reaction Al(N(CH3)2)3* → Al(N(CH3)2)2* + N(CH3)2* on Al-terminated θ-CuAl2(001) precovered with 2.2 acac per nm², 1.83 nm² cell, acac: acetylacetonate by rev-vdW-DF2 (remark: this method missed its lab check on clean surfaces' barriers; the surface itself rearranges; the layer rearranges into a higher form than its reference, and a lower one may exist; the layer has a lower arrangement that the search missed) → E_TS − E_IS, with the adsorbed reactant as initial state 1.57 eV
surface reaction Hf(NH3)Br3_ads → HfBr3_ads + NH3_ads at the Hf/N-terminated (100) surface of HfN by rev-vdW-DF2 (remark: this method missed its lab check) → E_TS − E_IS, with the adsorbed reactant as initial state 0.75 eV
reaction Mo(CH2CHCH2)Cp(CO)2* → Mo(cyclo[CCHCHCHCH])(CH2CHCH2)(CO)2* + H* on Mo(321) precovered with 1.8 (Cp) per nm², in-plane cell area 1.67 nm² by RPBE//rev-vdW-DF2 (remark: an adsorbate's ring lies on the surface, and has nearly left its metal; it may split as it lands) → E_TS − E_IS, with the adsorbed reactant as initial state 1.06 eV
reaction Ru(cod)(CO)3* → Ru(cod)(CO)2* + CO* on Ru(0001) precovered with 7.5 NH per nm², 1.59 nm² cell, cod: 1,5-cyclooctadiene by optB88-vdW//rev-vdW-DF2 (remark: the same calculation in rev-vdW-DF2 missed its lab check on clean surfaces' barriers; it may split as it lands; the layer has a lower arrangement that the search missed) → E_TS − E_IS, with the adsorbed reactant as initial state 0.04 eV
the reaction Ir(CH2CHCHCH2)(Cp)* → Ir(cyclo[CCHCHCHCH])(CH2CHCHCH2)* + H* on Ir(211) precovered with 7.7 O per nm², 1.82 nm² cell by rev-vdW-DF2 (remark: this method missed its lab check on clean surfaces' barriers) → E_TS − E_IS, with the adsorbed reactant as initial state 1.20 eV, TS energy vs. gas-phase reactant -1.14 eV, ΔE_TS relative to the clean surface (gas-phase reference for both) 3.02 eV
reaction IrCl(CO)3* → IrCl(CO)2* + CO* on Si-terminated IrSi(011) (axes b < a < c) precovered with 7.6 CH3 per nm², in-plane cell area 1.57 nm² by rev-vdW-DF2 (remark: this method missed its lab check on clean surfaces' barriers; an adsorbed state may be short-lived; the layer rearranges into a higher form than its reference, and a lower one may exist) → E_TS − E_IS, with the adsorbed reactant as initial state 0.72 eV
H atom transfer from adsorbed CH3CH2CH2C to the Al-terminated Ni2Al3(10-11) surface, leaving CH3CH2CHC* by r2SCAN+rVV10//rev-vdW-DF2 (remark: the same calculation in rev-vdW-DF2 missed its lab check) → E_TS − E_IS, with the adsorbed reactant as initial state 1.18 eV
AlH(CH3)2(ads) → AlH(CH3)(ads) + CH3(ads) on the Al-terminated (110) surface of Al3Ta at a N(CH3)2 precoverage of 3.6 nm⁻², in-plane cell area 1.4 nm² by RPBE//rev-vdW-DF2 (remark: the layer rearranges into a higher form than its reference, and a lower one may exist; only an estimate, as no saddle converged; the reactant is unbound in this method, so this means little) → E_TS − E_IS, with the adsorbed reactant as initial state 0.06 eV
reaction Mo((CH3)3CN)2(N(CH3)2)2* → Mo((CH3)3CN)2(CH3NCH2)(N(CH3)2)* + H* on Si-terminated tetragonal MoSi2(112) precovered with 3.6 I per nm², in-plane cell area 1.65 nm² by RPBE//rev-vdW-DF2 (remark: the reactant is unbound in this method, so this means little) → E_TS − E_IS, with the adsorbed reactant as initial state 1.61 eV
the reaction Ni(iPr-dad)2* → Ni(CH3CH(CH3)NCHCHNC(CH3)CH3)(iPr-dad)* + H* on Ni/Si-terminated NiSi(111) precovered with 3.9 I per nm², 1.54 nm² cell, iPr-dad: 1,4-diisopropyl-1,4-diazabutadiene by rev-vdW-DF2 (remark: this method missed its lab check on clean surfaces' barriers) → E_TS − E_IS, with the adsorbed reactant as initial state 0.57 eV
dissociation of adsorbed PH into adsorbed H and P on Al-terminated NiAl(100) by r2SCAN+rVV10//rev-vdW-DF2 (remark: the same calculation in rev-vdW-DF2 missed its lab check) → E_TS − E_IS, with the adsorbed reactant as initial state 0.88 eV
Si2H6(a) → SiH3SiH2(a) + H(a) on the Rh(211) surface with a preadsorbed chlorine density of 5.6 atoms/nm², in-plane cell area 1.07 nm² by RPBE//rev-vdW-DF2 (remark: an adsorbed state may be short-lived; only a state on top of the layer, and a chemisorbed one may have been missed; it may split as it lands; the saddle has no imaginary mode on a rigid slab; the saddle is mainly another motion than the bond's breaking; the reactant is unbound in this method, so this means little) → E_TS − E_IS, with the adsorbed reactant as initial state 0.26 eV